DFT results

orthorhombic Ta₃O₇F in Cmmm, #65 by TASK → computed excess of the least direct gap over the band gap in TASK 0.65 eV